Calculated properties

NpNCl (R-3m)
functional: r2SCAN+rVV10
nearest neighbours (Np–N): 2.27 Å
nearest neighbours (Np–Cl): 2.86 Å

Sr2Cu4GeP3 (P-4m2)
functional: DFT-r2SCAN
bulk over shear modulus: 2.28

Ba2MgAu6Al (R-3m)
functional: DFT-r2SCAN
field gradient Vzz (Au): -18.7 ×10²¹ V/m²
field gradient's asymmetry (Au): 0.49
quadrupole coupling size (Au): 248 MHz
highest NQR line (Au): 129 MHz

Pd14CuAl (Amm2)
functional: r2SCAN with spin–orbit coupling
magnetic anisotropy constant: 0.18 MJ/m³

Yb2RhIrO6 (C2/m)
functional: DFT-r2SCAN
field gradient Vzz (Ir): -16.4 ×10²¹ V/m²
field gradient's asymmetry (Ir): 0.04
quadrupole coupling size (Ir): 323 MHz
highest NQR line (Ir): 162 MHz

CsAuPuSe3 (Cmcm), 197Au Mössbauer spectroscopy
functional: r2SCAN+rVV10
quadrupole splitting (Au): -1.23 mm/s
field gradient Vzz (Au): -11.6 ×10²¹ V/m²
field gradient's asymmetry (Au): 0.14

Ce2I3Br2 (C2/m)
functional: r2SCAN+U
field gradient Vzz (Br): -7.51 ×10²¹ V/m²
field gradient's asymmetry (Br): 0.70
quadrupole coupling size (Br): 56.1 MHz
highest NQR line (Br): 30.2 MHz

KHgInCl6 (P-31c)
functional: r2SCAN+rVV10
quadrupole coupling size (Hg): 25.2 MHz
highest NQR line (Hg): 12.6 MHz

Hg4CdS5 (P3m1), holes
functional: r2SCAN with spin–orbit coupling
remark: The undoped crystal's own electrons and holes change the coefficient by 10 μV/K or more up to 10¹⁹ per cm³ at 300 K, up to 10²⁰ at 600 K and up to 10²⁰ at 900 K, and the second set's often at heavier doping and lower temperature too. Those values, of which some even have their sign reversed, hang on the gap, and on giving electrons and holes the same relaxation time. r2SCAN usually makes a gap too narrow
highest power factor over relaxation time (300 K): 4.2 ×10¹⁰ W/(m K² s)
highest power factor over relaxation time (600 K): 15 ×10¹⁰ W/(m K² s)
highest power factor over relaxation time (900 K): 29 ×10¹⁰ W/(m K² s)

MnTi2GeO6 (R3)
functional: r2SCAN+U
widest phonon gap: 13 cm-1

Au3Cd (Pm-3m), 197Au Mössbauer spectroscopy
functional: DFT-r2SCAN
quadrupole splitting (Au): -0.80 mm/s
field gradient Vzz (Au): -7.55 ×10²¹ V/m²
field gradient's asymmetry (Au): 0.00

Y2IrGe6 (Cmce), 193Ir Mössbauer spectroscopy
functional: DFT-r2SCAN
quadrupole splitting (Ir): -1.87 mm/s
field gradient Vzz (Ir): -11.7 ×10²¹ V/m²
field gradient's asymmetry (Ir): 0.46

Ni2IrGa3 (P4/mmm), 193Ir Mössbauer spectroscopy
functional: DFT-r2SCAN
quadrupole splitting (Ir): 0.72 mm/s
field gradient Vzz (Ir): 4.66 ×10²¹ V/m²
field gradient's asymmetry (Ir): 0.00

MgCd4Se5 (R3m)
functional: r2SCAN+rVV10
rms displacement along one axis at 0 K (Mg): 0.062 Å
rms displacement along one axis at 0 K (Cd): 0.048 Å
rms displacement along one axis at 0 K (Se): 0.047 Å

AgAlTe2 (Pmn21)
functional: GW (G0W0 from r2SCAN)
calculated band gap: 0.96 eV
observed: AgAlTe2 (I-42d): band gap 2.27 eV

EuCdSn (P63mc)
functional: r2SCAN+U
Curie Weiss temperature: -0.034 K

Zr3PdPt2In2Al (Amm2)
functional: DFT-r2SCAN
field gradient Vzz (Pt): 23.5 ×10²¹ V/m²
field gradient's asymmetry (Pt): 0.46

CaAu2In5 (Immm)
functional: DFT-r2SCAN
field gradient Vzz (Au): -9.83 ×10²¹ V/m²
field gradient's asymmetry (Au): 0.52

NiIr3 (Pmmm)
functional: r2SCAN with spin–orbit coupling
orbital moments (spins along c, Ni): 0.013 μB
orbital moments (spins along a, Ni): -0.013 μB

Sr2Ag3In4Sn (P-4m2)
functional: DFT-r2SCAN
shear modulus: 13.5 GPa
Young's modulus: 37.1 GPa
universal anisotropy index: 1.4

Bi4Ti3O12 (Pc), interstitial H
functional: DD-RSH-CAM
transition level below conduction band (+1/0): 1.19 eV
transition level above valence band (0/-1): 4.35 eV
transition level below conduction band (0/-1): 0.04 eV

BaRhZn (P4/nmm)
functional: DFT-r2SCAN
plasma frequency: 2.26 eV
rms Fermi velocity: 3.53 ×10⁵ m/s
resistivity times mean free path: 38.0 ×10⁻¹⁶ Ω m²
lowest plasma frequency: 1.99 eV
highest plasma frequency: 2.38 eV
resistivity times mean free path along best axis: 36.8 ×10⁻¹⁶ Ω m²

CaN (C2/m)
functional: DFT-r2SCAN
rms displacement along one axis at 0 K (Ca): 0.048 Å
rms displacement along one axis at 0 K (N): 0.064 Å

SrAuScTe3 (Pnma), 197Au Mössbauer spectroscopy
functional: r2SCAN+rVV10
quadrupole splitting (Au): 0.53 mm/s
field gradient Vzz (Au): 5.00 ×10²¹ V/m²
field gradient's asymmetry (Au): 0.12

FeAuAl2 (P4/mmm)
functional: DFT-r2SCAN
field gradient Vzz (Au): -10.9 ×10²¹ V/m²
field gradient's asymmetry (Au): 0.00
quadrupole coupling size (Au): 144 MHz
highest NQR line (Au): 72.2 MHz

AlVMoO7 (Pnma), holes
functional: HSE06 with spin–orbit coupling
highest power factor over relaxation time (600 K): 13 ×10¹⁰ W/(m K² s)
highest power factor over relaxation time (900 K): 16 ×10¹⁰ W/(m K² s)

trigonal ZrTe2(0001) on tetragonal NbAs(001)
functional: r2SCAN+rVV10
remark: the work of separation and contact potential missed their lab checks
work of separation: 0.42 J/m²
shortest distance across: 3.50 Å
contact potential: 0.52 eV

CdGaSbTe (R3m)
functional: r2SCAN+rVV10
rms displacement at 298 K (Te, c): 0.118 Å
rms displacement at 298 K (Te, perpendicular to c): 0.137 Å

kalsilite (KAlSiO4) (P63), hole transport
functional: HSE06 with spin–orbit coupling
highest power factor over relaxation time (300 K): 19 ×10¹⁰ W/(m K² s)
highest power factor over relaxation time (600 K): 33 ×10¹⁰ W/(m K² s)
highest power factor over relaxation time (900 K): 38 ×10¹⁰ W/(m K² s)

Hf3GeO8 (I-42m), Nb on Hf's site, site 4d at 0 0.5 0.25, in the growth that favours it most
functional: r2SCAN with HSE06 band edges
remark: further charges may be stable
formation energy with Fermi level at valence band top (charge +1): -3.32 eV
formation energy with Fermi level at valence band top (charge 0): 0.80 eV
formation energy with Fermi level at valence band top (charge -1): 5.43 eV

Te (R-3), Sb on Te's site, in the growth that favours it most
functional: r2SCAN+rVV10 with HSE06 band edges
remark: further charges may be stable
formation energy with Fermi level at valence band top (charge -1): 0.77 eV

CrMn2Pt (P4/mmm)
functional: DFT-r2SCAN
field gradient's asymmetry (Mn): 0.12